PBEsol gives a neutral S vacancy in a sheet of GaSF (48-atom cell, from the pure elements) a formation energy of 3.1 eV.
PET-MAD-S 1.6+D3(BJ) (machine-learned potential) gives a neutral In monovacancy (V_In) (site 1 of 3) in ScIn6GaN8 (scandium indium gallium nitride) (C2/m, no. 12) (32-atom supercell, referenced to the pure elements) a formation energy of 5.6 eV.
SCAN+rVV10 predicts that a neutral Te vacancy (next to 4 Sc) in CsSc3Cu2Te6 (C2/m) (36-atom cell, from the pure elements) (remark: doubtful: it includes the strain energy of another functional's geometry) has a formation energy of 3.6 eV.
r2SCAN+D3(BJ)-ATM+SOC predicts that neutral antisite Se on the Sn sublattice (Se_Sn) in a sheet of PdSnSe4 (palladium tin selenide) (36-atom supercell, referenced to the pure elements) (remark: doubtful: it includes the strain energy of another functional's geometry) has a formation energy of 2.0 eV.
r²SCAN gives a neutral Sn monovacancy (V_Sn) in intermetallic PdSn2 (Fm-3m, no. 225) (supercell of 24 atoms, under palladium-rich conditions) a formation energy of 0.4 eV.
SCAN+rVV10 predicts that a neutral Au monovacancy (V_Au) in intermetallic Mg2Pt5Au (Pbam, no. 55) (32-atom supercell, referenced to the pure elements) (remark: doubtful: it includes the strain energy of another functional's geometry) has a formation energy of 1.8 eV.
HSE06 predicts that a neutral Se-on-S antisite (site 2 of 3) in Zn2SSe (P1) (36-atom cell, from the pure elements) (remark: doubtful: it includes the strain energy of another functional's geometry) has a formation energy of 0.2 eV.
SCAN predicts that neutral antisite Sn on the Ge sublattice (Sn_Ge) in ordered Si0.5Ge0.125Sn0.375 (R3, no. 146) (32-atom supercell, referenced to the pure elements) (remark: doubtful: it includes the strain energy of another functional's geometry) has a formation energy of -0.1 eV.
HSE06 gives neutral interstitial Zr (Zr_i) in Zr3Ti4As4 (zirconium titanium arsenide) (Immm, no. 71) (33-atom supercell, referenced to the pure elements) (remark: doubtful: it includes the strain energy of another functional's geometry) a formation energy of 2.7 eV.
r²SCAN gives neutral interstitial vanadium in VNbO4 (vanadium niobium oxide) (Pmma, no. 51) (24-atom supercell, referenced to the pure elements) a formation energy of 2.2 eV.
PBEsol gives neutral interstitial As (As_i) in CsMg2Cd2As3 (cesium magnesium cadmium arsenide) (Pmmm, no. 47) (32-atom supercell, referenced to the pure elements) a formation energy of 2.0 eV.
SG4 predicts that a neutral Al vacancy (site 7 of 7) in GaAl7P3As5 (Pm) (32-atom cell, from the pure elements) has a formation energy of 4.0 eV.
PBEsol predicts that a neutral C monovacancy (V_C) (next to 1 Si and 3 Ti) in Ti2Si3C5 (Imm2, no. 44) (50-atom supercell, referenced to the pure elements) has a formation energy of 1.7 eV.
SevenNet-l3i5 (machine-learned potential) predicts that a neutral Sr monovacancy (V_Sr) in strontium nitride hydride (R-3m, no. 166) (28-atom supercell, referenced to the pure elements) has a formation energy of 3.4 eV.
r2SCAN+D3(BJ)-ATM predicts that a neutral O vacancy in Rb2AsOF5 (I4mm) (36-atom cell, from the pure elements) has a formation energy of 1.9 eV.
LDA gives neutral antisite Ge on the I sublattice (Ge_I) (site 1 of 2) in Sr4GeTeI2 (P2/m, no. 10) (32-atom supercell, referenced to the pure elements) (remark: doubtful: it includes the strain energy of another functional's geometry) a formation energy of 4.0 eV.
PBEsol predicts that neutral antisite Mn on the Zn sublattice (Mn_Zn) in intermetallic MnAgZn (P4/nmm, no. 129) (24-atom supercell, referenced to the pure elements) (remark: doubtful: the cells may be in different spin or electronic states, so their differences needn't come from the stated change) has a formation energy of 0.7 eV.
rev-vdW-DF2 gives a neutral Al monovacancy (V_Al) (next to 4 Sb) in Ga2Al3As3Sb2 (Imm2, no. 44) (30-atom supercell, referenced to the pure elements) (remark: doubtful: it includes the strain energy of another functional's geometry) a formation energy of 1.6 eV.
HSE06 gives neutral interstitial O (O_i) in H4CoO2Br2 (C2/m, no. 12) (27-atom supercell, referenced to the pure elements) (remark: doubtful: it includes the strain energy of another functional's geometry) a formation energy of 1.0 eV.
r²SCAN predicts that neutral interstitial Cr (Cr_i) in copper chromium disulfide (R3m, no. 160) (28-atom supercell, referenced to the pure elements) (remark: doubtful: it includes the strain energy of another functional's geometry) has a formation energy of 1.9 eV.
SevenNet-l3i5 (machine-learned potential) predicts that a neutral Te monovacancy (V_Te) (site 1 of 3) in Sr6SeTe5 (C2/m, no. 12) (36-atom supercell, referenced to the pure elements) has a formation energy of 2.5 eV.
SevenNet-0 (machine-learned potential) predicts that neutral interstitial P (P_i) in CrPt4PdP (chromium platinum palladium phosphide) (P4/mmm, no. 123) (28-atom supercell, referenced to the pure elements) has a formation energy of 0.2 eV.
MACE-MPA-0 (machine-learned potential) predicts that a neutral O vacancy (site 1 of 5) in Cd5B3O9F (Cm) (36-atom cell, from the pure elements) has a formation energy of 4.7 eV.
r²SCAN gives a neutral Zr monovacancy (V_Zr) (site 1 of 2) in HfZr2TaSe8 (hafnium zirconium tantalum selenide) (P2/m, no. 10) (24-atom supercell, referenced to the pure elements) (remark: doubtful: it includes the strain energy of another functional's geometry) a formation energy of 7.5 eV.